DFT results

rev-vdW-DF2 predicts that Ru(Me-amd)(CO) adsorbed on Ru(10-11) (Me-amd: N,N'-dimethylacetamidinate) (remark: close to its periodic image, so may depend on the cell's size) has a d_min(Ru_ads-Ru_surf) of 2.49 Å, a smallest bond length between N of the adsorbate and Ru of the surface of 2.04 Å, a smallest bond length between C of the adsorbate and Ru of the surface of 2.16 Å, a smallest bond length between O of the adsorbate and Ru of the surface of 2.27 Å, a d(Ru–N) in the adsorbate of 2.08 Å and a maximum C–N bond distance in the adsorbate of 1.49 Å.